Simulation summary

Crystal; Space group; System; Functional; Remark; Surface energy [J m⁻²]
Ga4GeSb2Te; No. 121; (100) slab, 12.1 Å thick layer; DFT-PBEsol; -; 0.77
Ta2WMn; Pmma; (001) surface, 8.8 Å film; HISS+SOC; doubtful: it includes the strain energy of another functional's geometry; 3.45
Zr3IrGa5; No. 189; (10-10) slab, 11.5 Å thick layer; PET-OMat-S (machine-learned potential); -; 1.36
Y4SiAs2Se; I-4m2; (100) surface, 8.6 Å film; DFT-PBEsol; -; 0.79
BaAg3In; No. 107; (100) slab, 10.0 Å thick layer; DFT-HSE06; doubtful: it includes the strain energy of another functional's geometry; 0.60
Hf2Fe3Sn; No. 194; (10-10) slab, 13.1 Å thick layer; DFT-r2SCAN; doubtful: it includes the strain energy of another functional's geometry; 2.43
Ba2PtPd; No. 11; (010) slab, 4.6 Å thick layer; DFT-HSE06; doubtful: it includes the strain energy of another functional's geometry; 0.44
B3P2As; No. 156; (11-20) slab, 4.9 Å thick layer; WC; doubtful: it includes the strain energy of another functional's geometry; 2.00
Sc7Ge2Te2; No. 44; (010) slab, 13.7 Å thick layer; PET-OMat-S (machine-learned potential); -; 1.34
Ti3AuAl2; P4/mmm; (110) surface, 6.0 Å film; vdW-DF3-opt1; doubtful: it includes the strain energy of another functional's geometry; 1.91
Ag2InBS4; No. 82; (100) slab, 13.9 Å thick layer; DFT-PBEsol; -; 0.67
ScZnIn; No. 189; (10-10) slab, 13.1 Å thick layer; SevenNet-l3i5 (machine-learned potential); -; 0.87